{"formula": "tetragonal AgSbTeSe", "sg": "#119", "xc": "LAK", "remark": "doubtful: it includes the strain energy of another functional's geometry", "ΔH_mix relative to AgSbTe2 (P4/mmm) and AgSbSe2 (P4/mmm) [meV per atom]": 16.99}